According to r2SCAN-D4/SMD//B3LYP-D4, the aqueous cleavage of the Ge-Si bond of Ge(OH)2F-SiH3 (a cluster model of SiGe) by water (3 further explicit waters, in pure water, associative path) (remark: this method missed its lab check; in ωB97M-V/SMD it lies below a neighboring minimum, so is no barrier from that side) has a G$_{rel}$(TS2) at 25 °C (Ge–Si bond rupture, isolated reactants = 0) of 165.3 kJ/mol.
At the r2SCAN level, Sn at the Σ13 (510)[001] symmetric tilt grain boundary in bcc Mo (one solute atom per 0.76 nm²) (remark: this method missed its lab check) shows a minimum segregation energy over all sites, relative to a substitutional site in bulk Mo (negative if bound) of -1.19 eV.
According to scalar-relativistic r2SCAN, a two-atom system of uncharged Be and Y in free space (lowest electronic state found) has an energy of the next electron configuration found above the lowest at 1.1 Å separation of 0.36 eV, an energy of the next electron configuration found above the lowest at 1.2 Å separation of 0.33 eV, an energy of the next electron configuration found above the lowest at 1.3 Å separation of 0.35 eV, an energy of the next electron configuration found above the lowest at 1.4 Å separation of 0.45 eV, an energy of the next electron configuration found above the lowest at 1.5 Å separation of 0.62 eV and an energy of the next electron configuration found above the lowest at 1.6 Å separation of 0.35 eV.
At the r2SCAN+rVV10//rev-vdW-DF2 level, the C$_{2}$H$_{6}$ adsorbate on Cu(111) (remark: the same calculation in rev-vdW-DF2 missed its lab check on binding energies) shows an adsorption Gibbs free energy ΔG$_{ads}$(T, p) at T = 200 °C and p = 10 Pa, harmonic approximation of 0.64 eV, an adsorption Gibbs free energy ΔG$_{ads}$(T, p) at T = 300 °C and p = 10 Pa, harmonic approximation of 0.82 eV and an adsorption Gibbs free energy ΔG$_{ads}$(T, p) at T = 400 °C and p = 10 Pa, harmonic approximation of 1.00 eV.
According to transition-state theory on optB88-vdW//r2SCAN+rVV10 (no better than guessing on published processes), the initial uptake of trimethylaluminium after the inhibitor aniline (100 Pa; a full layer wherever it stays) on bare W(110) versus amorphous SiO2 with 4.1 OH per nm² (precursor at 10 Pa) (remark: r2SCAN+rVV10 missed its lab check on sticking probabilities; first steps on ideal surfaces, not a film's selectivity; one patch of a glass that a learned potential made; the limits are for a further step that takes 1 s or no time; the slab has a lower form; this approach missed its lab check on selectivity; uptake on W(110) is rough) has a minimum log10 ratio of the uptake rate on W(110) to that on SiO$_{2}$ at 150 °C of -3.1, a minimum log10 ratio of the uptake rate on W(110) to that on SiO$_{2}$ at 250 °C of -6.2, a minimum log10 ratio of the uptake rate on W(110) to that on SiO$_{2}$ at 350 °C of -8.3, a log10(uptake rate on W(110) / uptake rate on SiO$_{2}$) at 150 °C, upper limit of 0.0, a log10(uptake rate on W(110) / uptake rate on SiO$_{2}$) at 250 °C, upper limit of 0.0 and a log10(uptake rate on W(110) / uptake rate on SiO$_{2}$) at 350 °C, upper limit of 0.0.
According to r2SCAN on HSE06 geometries, interstitial vanadium in elemental silicon-I (charge +2, spin 3/2, about Td symmetry, nucleus: Si with 4 Si at 2.35 to 2.36 Å, 6.09 Å from the atom with the most spin, mean of 24 alike) has a Voronoi atomic spin population ρ of 0.003 electrons.
According to r2SCAN ΔSCF on r2SCAN+rVV10 geometries, a C atom (in CH3; bonded to 3 H, and to Al of the surface) of reacted SiMe3(NMe2) (split into C4H12NSi (on Al and N) and CH3 (on Al)) on clean (10-10) surface of AlN (coverage 1.08 per nm²) (remark: its lab check passed, but had no case like this; other products may be lower) has a C 1s binding energy (referenced to the vacuum level of the adsorbate-free surface, calibrated to one measured line) of 288.02 eV.
According to CCSD(T)//ωB97X-D3(BJ), the dissociation of RuCl3 into RuCl2 and Cl in the gas phase (remark: not checked against measurements) has a BDE at 0 K of 2.33 eV.
According to transition-state theory on HSE06-D3(BJ)//r2SCAN+rVV10, the reaction O-Ta(NMe2)4* + H → O-Ta(NMe2)3(NMeCH2)* + H2 (hydrogen abstraction by a radical; following O-H* + Ta(NMe2)5 → O-Ta(NMe2)4* + HNMe2; the grafted Ta is bonded to one O of the surface) on alpha-cristobalite SiO$_{2}$ (101) surface, single silanol coverage 4.9 /nm² (1.63 nm² cell) (remark: not checked against measurements) has a log10(rate/s⁻¹) per free site from the gas at 1 Torr, 100 °C of 4.9, a log10(rate/s⁻¹) per free site from the gas at 1 Torr, 200 °C of 5.0, a log10(rate/s⁻¹) per free site from the gas at 1 Torr, 300 °C of 5.1 and a log10(rate/s⁻¹) per free site from the gas at 1 Torr, 400 °C of 5.1.
At the transition-state theory on HSE06-D3(BJ)//r2SCAN+rVV10 level, the reaction O-H* + Si(nPr)(OMe)3 → O-Si(nPr)(OMe)2* + MeOH (Si(nPr)(OMe)3 = trimethoxy(propyl)silane) on a-MoO$_{3}$ with 4.1 OH/nm² (Mo native oxide model) (1.46 nm² cell, gas at 10 Pa) (remark: r2SCAN+rVV10 missed its lab check on sticking probabilities; a lower path may exist; one patch of a glass that a learned potential made) shows an activation energy for reaction out of the adsorbed state from the Arrhenius equation at 250 °C of 0.98 eV, a common logarithm of the forward reaction rate coefficient (per second, from the adsorbed state) at 250 °C of 2.4, a common logarithm of the rate coefficient for the reverse process (per second) at 250 °C of 2.4 and a log10 of the reactive uptake coefficient at 250 °C of -7.6.
According to PBE0-D3(BJ), the gas-phase reaction Li(acac) → Li + acac (acac: acetylacetonato) (remark: not checked against measurements) has a bond dissociation energy at 298 K (as an enthalpy) of 467.8 kJ/mol and an entropy change of the reaction at 298 K and 1 bar of 143 J/(mol K).
At the r2SCAN level, an O atom (bonded to 1 In, 1 Ga and 1 Zn at 1.83 to 2.04 Å) in melt-quenched amorphous InGaZnO$_{4}$ (quench rate 270 K/ps) (defect-free, quenched sample 5) (remark: such values missed their lab check; a learned potential made the glass) shows a ¹⁷O NMR quadrupolar coupling parameter C_Q of 4.80 MHz and an asymmetry η$_{Q}$ of the quadrupole coupling tensor of 0.40.